Calculated properties

oxygen vacancy (V_O) close to the interface between amorphous Al2O3 and amorphous InGaZn4O7, 5.0 Å into the amorphous InGaZn4O7 from interface 2, at a site bonded to 1 Ga + 3 In + 1 Zn | TASK (remark: one site in one model; a metastable level in HSE06; the glass itself may hold the carrier; the same calculation in HSE06 missed its lab check) | trap energy ET − EV for the +1/0 transition, with respect to the a-InGaZn4O7 valence band 1.55 eV